amorphous In-Zn oxide (In:Zn = 5:1), O atom (bonded to 4 In; 3.52 Å from the defect) at an O vacancy holding one H (charge +1; as H on metal; the missing O was bonded to 3 In; nearest metals In at 2.1 Å, In at 2.3 Å, In at 2.4 Å, Zn at 3.1 Å and In at 3.8 Å)
functional: DFT (r2SCAN)
remark: not checked against measurements; a learned potential made the glass; without the cell's charged background, about 0.2 eV higher per unit of positive charge; with the core hole its sign may differ
O 1s binding energy shift in the initial-state approximation, relative to the O mean in the pristine film: 0.12 eV
initial-state O 1s core-level binding energy shift relative to the same atom in the defect-free structure: 0.12 eV

amorphous InGaZnO_x (In/Ga/Zn molar ratio 1/3/6), O atom (bonded to 2 In and 2 Zn; 2.53 Å from the defect) at an O vacancy (charge +2; the missing O was bonded to 1 In, 1 Ga and 2 Zn; nearest metals Ga at 2.2 Å, Zn at 2.2 Å, Zn at 2.3 Å, In at 2.5 Å and Zn at 2.9 Å)
functional: DFT (r2SCAN)
remark: not checked against measurements; a learned potential made the glass; without the cell's charged background, about 0.2 eV higher per unit of positive charge; with the core hole its sign may differ
O 1s binding energy shift in the initial-state approximation, relative to the O mean in the pristine film: 0.36 eV
initial-state O 1s core-level binding energy shift relative to the same atom in the defect-free structure: 0.72 eV

amorphous InGaZnO_x (In/Ga/Zn molar ratio 2/1/1), O atom (bonded to 2 In and 1 Ga; 2.85 Å from the defect) at interstitial H (charge +1; as a hydroxyl; nearest metals Ga at 2.4 Å, Ga at 2.6 Å, Ga at 2.8 Å, In at 3.1 Å and Zn at 3.1 Å)
functional: DFT (r2SCAN)
remark: not checked against measurements; a learned potential made the glass; without the cell's charged background, about 0.2 eV higher per unit of positive charge; with the core hole its sign may differ
O 1s binding energy shift in the initial-state approximation, relative to the O mean in the pristine film: -0.33 eV
initial-state O 1s core-level binding energy shift relative to the same atom in the defect-free structure: -0.01 eV

amorphous In-Zn oxide (In:Zn = 1:2), O atom (neighbours Zn at 1.97 Å (which has 4 O), Zn at 2.05 Å (4 O), Zn at 2.07 Å (5 O), In at 2.10 Å (6 O)), defect-free, quenched sample 5
functional: DFT (r2SCAN)
remark: not checked against measurements; a learned potential made the glass
O 1s binding energy shift in the initial-state approximation, relative to the O mean in the pristine film: -0.33 eV

amorphous InGaZnO_x (In/Ga/Zn molar ratio 3/1/2), O atom (bonded to 3 In and 1 Zn; 2.62 Å from the defect) at an O vacancy holding two H (charge +2; as one H on metal and a hydroxyl; the missing O was bonded to 4 In; nearest metals In at 2.1 Å, In at 2.3 Å, In at 2.3 Å, In at 2.6 Å and Ga at 3.5 Å)
functional: DFT (r2SCAN)
remark: not checked against measurements; a learned potential made the glass; without the cell's charged background, about 0.2 eV higher per unit of positive charge; with the core hole its sign may differ
O 1s binding energy shift in the initial-state approximation, relative to the O mean in the pristine film: 0.25 eV
initial-state O 1s core-level binding energy shift relative to the same atom in the defect-free structure: 0.50 eV

amorphous InGaO_x (In/Ga = 1/1), O atom (bonded to 2 In and 1 Ga; 2.55 Å from the defect) at an O vacancy holding two H (charge 0; as two H on metals; the missing O was bonded to 2 In and 1 Ga; nearest metals Ga at 1.7 Å, In at 2.2 Å, In at 2.2 Å, In at 3.6 Å and Ga at 3.7 Å)
functional: DFT (r2SCAN)
remark: not checked against measurements; a learned potential made the glass; with the core hole its sign may differ
O 1s binding energy shift in the initial-state approximation, relative to the O mean in the pristine film: -0.12 eV
initial-state O 1s core-level binding energy shift relative to the same atom in the defect-free structure: 0.06 eV

amorphous InZnO_x (In/Zn = 2/1), O atom (bonded to 4 In; 3.89 Å from the defect) at an O vacancy holding two H (charge +2; as one H on metal and a hydroxyl; the missing O was bonded to 2 In and 2 Zn; nearest metals Zn at 2.2 Å, In at 2.2 Å, Zn at 2.3 Å, In at 2.6 Å and In at 2.9 Å)
functional: DFT (r2SCAN)
remark: not checked against measurements; a learned potential made the glass; includes a lasting rearrangement of the glass; without the cell's charged background, about 0.2 eV higher per unit of positive charge; with the core hole its sign may differ
O 1s binding energy shift in the initial-state approximation, relative to the O mean in the pristine film: 0.54 eV
initial-state O 1s core-level binding energy shift relative to the same atom in the defect-free structure: 0.06 eV

amorphous InGaZnO_x (In/Ga/Zn molar ratio 3/2/1), O atom (bonded to 4 In; 2.98 Å from the defect) at an O vacancy holding two H (charge +2; as one H on metal and a hydroxyl; the missing O was bonded to 3 In and 1 Ga; nearest metals In at 2.1 Å, In at 2.2 Å, Ga at 2.4 Å, In at 2.4 Å and Ga at 3.7 Å)
functional: DFT (r2SCAN)
remark: not checked against measurements; a learned potential made the glass; without the cell's charged background, about 0.2 eV higher per unit of positive charge; with the core hole its sign may differ
O 1s binding energy shift in the initial-state approximation, relative to the O mean in the pristine film: 0.03 eV
initial-state O 1s core-level binding energy shift relative to the same atom in the defect-free structure: 0.09 eV

amorphous GaZnO_x (Ga/Zn = 2/1), O atom (bonded to 3 Ga; 2.15 Å from the defect) at interstitial H (charge +1; as a hydroxyl; nearest metals Ga at 2.4 Å, Zn at 2.5 Å, Zn at 2.6 Å, Ga at 2.8 Å and Ga at 3.1 Å)
functional: DFT (r2SCAN)
remark: not checked against measurements; a learned potential made the glass; without the cell's charged background, about 0.2 eV higher per unit of positive charge; with the core hole its sign may differ
O 1s binding energy shift in the initial-state approximation, relative to the O mean in the pristine film: 1.09 eV
initial-state O 1s core-level binding energy shift relative to the same atom in the defect-free structure: 0.28 eV

amorphous GaZnO_x (Ga/Zn = 1/1), O atom (bonded to 1 Ga and 2 Zn; to 1 Ga and 3 Zn without the defect; 3.07 Å from the defect) at an O vacancy (charge +2; the missing O was bonded to 1 Ga and 3 Zn; nearest metals Ga at 2.2 Å, Zn at 2.7 Å, Zn at 2.8 Å, Zn at 2.8 Å and Zn at 3.1 Å)
functional: DFT (r2SCAN)
remark: not checked against measurements; a learned potential made the glass; includes a lasting rearrangement of the glass; without the cell's charged background, about 0.2 eV higher per unit of positive charge; with the core hole its sign may differ
O 1s binding energy shift in the initial-state approximation, relative to the O mean in the pristine film: 0.01 eV
initial-state O 1s core-level binding energy shift relative to the same atom in the defect-free structure: -0.07 eV

amorphous Ga-Zn oxide (Ga:Zn = 1:5), O atom (bonded to 4 Zn; 2.56 Å from the defect) at an O vacancy holding two H (charge 0; as two H on metals; the missing O was bonded to 1 Ga and 3 Zn; nearest metals Ga at 1.6 Å, Zn at 2.1 Å, Zn at 2.2 Å, Zn at 3.0 Å and Zn at 3.5 Å)
functional: DFT (r2SCAN)
remark: not checked against measurements; a learned potential made the glass; includes a lasting rearrangement of the glass; with the core hole its sign may differ
O 1s binding energy shift in the initial-state approximation, relative to the O mean in the pristine film: -0.20 eV
initial-state O 1s core-level binding energy shift relative to the same atom in the defect-free structure: -0.31 eV

amorphous GaZnO_x (Ga/Zn = 5/1), O atom (bonded to 3 Ga; 3.21 Å from the defect) (the lower in shift of 2 such) at an O vacancy (charge 0; the missing O was bonded to 3 Ga; nearest metals Ga at 1.6 Å, Ga at 1.6 Å, Ga at 2.9 Å, Zn at 3.7 Å and Ga at 3.7 Å)
functional: DFT (r2SCAN)
remark: not checked against measurements; a learned potential made the glass; with the core hole its sign may differ
O 1s binding energy shift in the initial-state approximation, relative to the O mean in the pristine film: -0.12 eV
initial-state O 1s core-level binding energy shift relative to the same atom in the defect-free structure: -0.45 eV